Simulation summary

monoclinic Ag₂CuO₄Ru (P2/m), u: 8.5, double counting: following, kelvin: 600 by r2SCAN+DMFT at 600 K with U = 8.5 eV, paramagnetic -> paramagnet's largest lasting local moment along one axis by DMFT 1.71 μB, largest instantaneous local moment along one axis by DMFT 2.05 μB